crystal, symmetry, method, remark, B/G, compressional wave velocity [km/s], transverse acoustic velocity [km/s], Debye velocity [km/s], θD [K], minimum lattice thermal conductivity [W/m·K]
La₃O₃Se, R-3, DFT-r2SCAN, -, 1.95, 4.91, 2.71, 3.02, 321, 0.73
Nb₂CoGe, P2₁/m, DFT-r2SCAN, "metallic, and in good metals electrons carry most of the heat", 1.99, 5.90, 3.24, 3.61, 430, 1.1
Sr2PdZnGa2, Ibam, DFT-r2SCAN, "metallic, and in good metals electrons carry most of the heat", 1.78, 3.59, 2.04, 2.26, 232, 0.51
Sc₃MgHf₂, P4/mmm, DFT-r2SCAN, "metallic, and in good metals electrons carry most of the heat", 1.76, 4.30, 2.45, 2.72, 283, 0.63
monoclinic AlNbO₄, -, DFT-r2SCAN, -, 2.34, 8.36, 4.36, 4.88, 639, 1.8
Mn(C₃H₆O)₂(SCN)₂, P-1, r2SCAN+rVV10, -, 2.36, 3.64, 1.90, 2.12, 282, 0.82
Ti2PtZn2, I4/mmm, DFT-r2SCAN, "metallic, and in good metals electrons carry most of the heat", 1.72, 5.14, 2.94, 3.27, 394, 1.0
Ca2Pt2Al, Immm, DFT-r2SCAN, "metallic, and in good metals electrons carry most of the heat", 2.18, 4.21, 2.25, 2.51, 270, 0.63
antiperovskite Ca₃SnO, Pm-3m, DFT-r2SCAN, -, 1.17, 5.84, 3.70, 4.07, 430, 0.93
InGe6Te8, R-3, r2SCAN+rVV10, "metallic, and in good metals electrons carry most of the heat", 2.52, 2.52, 1.29, 1.44, 137, 0.29
Bi₂MnIrO₈, Cmmm, r2SCAN+U, "metallic, and in good metals electrons carry most of the heat", 1.99, 4.99, 2.74, 3.05, 389, 1.1
Dy₃Cu₃Sb₄, I-43d, DFT-r2SCAN, -, 1.50, 4.22, 2.51, 2.78, 297, 0.66